LaMg₂Ga₂ [#139] by r2SCAN => interband ε2 (3 eV) 13, interband ε2 (5 eV) 8.7
Mg2Ir5CuB2 [P4/mbm] by r2SCAN => interband ε2 (0.5 eV) 46, interband ε2 (0.75 eV) 31, interband ε2 (1 eV) 20, interband ε2 (1.25 eV) 26, interband ε2 (1.5 eV) 25, interband ε2 (2 eV) 14
Sr₂Pd₆As₅ [#139] by r2SCAN => interband ε2 (0.5 eV) 53, interband ε2 (0.75 eV) 25, interband ε2 (1 eV) 20, interband ε2 (1.25 eV) 16, interband ε2 (1.5 eV) 13, interband ε2 (2 eV) 14
CaY₅Au₆ [#65] by r2SCAN => interband ε2 (3 eV) 7.1, interband ε2 (5 eV) 6.6
Y₂PdAg₆ [#12] by r2SCAN => interband ε2 (3 eV) 8.1, interband ε2 (5 eV) 6.1
KBaPb₄ [#216] by r2SCAN => interband ε2 (0.5 eV) 63, interband ε2 (0.75 eV) 28, interband ε2 (1 eV) 14, interband ε2 (1.25 eV) 8.7, interband ε2 (1.5 eV) 6.0, interband ε2 (2 eV) 4.8
PdSc₆Se₃S₂ [#12] by r2SCAN => interband ε2 (3 eV) 3.7, interband ε2 (5 eV) 8.5
AuZnAl [#70] by r2SCAN => interband ε2 (3 eV) 6.2, interband ε2 (5 eV) 4.2
Y₃Ni₄Ge₄ [#71] by r2SCAN => interband ε2 (3 eV) 7.9, interband ε2 (5 eV) 8.5
ordered Hf₄.₅Ti₀.₅In [#123] by r2SCAN => interband ε2 (0.5 eV) 80, interband ε2 (0.75 eV) 66, interband ε2 (1 eV) 52, interband ε2 (1.25 eV) 45, interband ε2 (1.5 eV) 34, interband ε2 (2 eV) 20
Sr2PtCu [R3m] by r2SCAN+rVV10 => interband ε2 (3 eV) 6.9, interband ε2 (5 eV) 3.2
Hf₂Ir₃Zn₂ [#12] by r2SCAN => interband ε2 (3 eV) 14, interband ε2 (5 eV) 15
NiZn₂In [#63] by r2SCAN => interband ε2 (0.5 eV) 59, interband ε2 (0.75 eV) 57, interband ε2 (1 eV) 33, interband ε2 (1.25 eV) 33, interband ε2 (1.5 eV) 32, interband ε2 (2 eV) 25
ScPdGe [#187] by r2SCAN => interband ε2 (0.5 eV) 15, interband ε2 (0.75 eV) 6.2, interband ε2 (1 eV) 20, interband ε2 (1.25 eV) 20, interband ε2 (1.5 eV) 19, interband ε2 (2 eV) 24
NaRh₂GeAs [#107] by r2SCAN => interband ε2 (3 eV) 10, interband ε2 (5 eV) 5.5
In₂Ga [#12] by r2SCAN => interband ε2 (3 eV) 6.0, interband ε2 (5 eV) 1.2
YCoIrB2 [I-4m2] by r2SCAN => interband ε2 (3 eV) 10, interband ε2 (5 eV) 8.7
Ni₂AuAl [#123] by r2SCAN => interband ε2 (0.5 eV) 17, interband ε2 (0.75 eV) 38, interband ε2 (1 eV) 75, interband ε2 (1.25 eV) 67, interband ε2 (1.5 eV) 41, interband ε2 (2 eV) 21
HfCoRh₂ [#123] by r2SCAN => interband ε2 (3 eV) 27, interband ε2 (5 eV) 12
MnNiP₄ [#10] by r2SCAN => interband ε2 (3 eV) 16, interband ε2 (5 eV) 15
Fe5Pt4 [I4/mmm] by r2SCAN => interband ε2 (0.5 eV) 49, interband ε2 (0.75 eV) 37, interband ε2 (1 eV) 29, interband ε2 (1.25 eV) 31, interband ε2 (1.5 eV) 26, interband ε2 (2 eV) 30
Au₃Ga₂Bi [#59] by r2SCAN => interband ε2 (3 eV) 14, interband ε2 (5 eV) 4.8
Ca5La [P4/mmm] by r2SCAN => interband ε2 (0.5 eV) 90, interband ε2 (0.75 eV) 38, interband ε2 (1 eV) 24, interband ε2 (1.25 eV) 19, interband ε2 (1.5 eV) 13, interband ε2 (2 eV) 6.0
ScHf₅ [#8] by r2SCAN => interband ε2 (3 eV) 18, interband ε2 (5 eV) 6.0
Ca₃Mg₂Pd₄ [#12] by r2SCAN => interband ε2 (3 eV) 6.6, interband ε2 (5 eV) 3.9
Ho₃Pd₂Ga₉ [#71] by r2SCAN => interband ε2 (0.5 eV) 64, interband ε2 (0.75 eV) 42, interband ε2 (1 eV) 32, interband ε2 (1.25 eV) 33, interband ε2 (1.5 eV) 34, interband ε2 (2 eV) 34
Ni₈ZnP₂ [#2] by r2SCAN => interband ε2 (0.5 eV) 83, interband ε2 (0.75 eV) 59, interband ε2 (1 eV) 44, interband ε2 (1.25 eV) 32, interband ε2 (1.5 eV) 26, interband ε2 (2 eV) 17
ScNiRh [Imma] by r2SCAN => interband ε2 (3 eV) 12, interband ε2 (5 eV) 8.3
VMoC [#156] by r2SCAN => interband ε2 (3 eV) 22, interband ε2 (5 eV) 10
Na₂In₃Ge [#8] by r2SCAN => interband ε2 (3 eV) 17, interband ε2 (5 eV) 4.0
Tb2Ni2Zn [Immm] by r2SCAN => interband ε2 (0.5 eV) 44, interband ε2 (0.75 eV) 45, interband ε2 (1 eV) 39, interband ε2 (1.25 eV) 32, interband ε2 (1.5 eV) 23, interband ε2 (2 eV) 21
V₅WSi₂ [#115] by r2SCAN => interband ε2 (0.5 eV) 68, interband ε2 (0.75 eV) 54, interband ε2 (1 eV) 46, interband ε2 (1.25 eV) 45, interband ε2 (1.5 eV) 36, interband ε2 (2 eV) 30